{"formula": "Rb₂Sb₂Al₂O₇", "sg": "P3̄m1, trigonal", "case": "Cl_O (5-fold site), sublattice concentration 1/14", "xc": "HSE06", "computed widest band gap in the vicinity of the Fermi level [eV]": 2.057, "computed gap between the highest occupied and lowest unoccupied levels [eV]": 1.545, "net magnetic moment of the simulation cell (spin only) [μB]": 1, "max. atomic spin moment m_s [μB]": 0.504}
{"formula": "Zn₆SSe₂Te₃", "sg": "P3m1, trigonal", "case": "V_Zn⁰ (site 1 of 6), 36-atom host supercell", "xc": "PBE0", "remark": "doubtful: the moment doesn't fit the electron count, so bands are partly filled on this k-mesh", "computed widest band gap in the vicinity of the Fermi level [eV]": 0.720, "computed gap between the highest occupied and lowest unoccupied levels [eV]": 0.000, "net magnetic moment of the simulation cell (spin only) [μB]": 1, "max. atomic spin moment m_s [μB]": 0.099}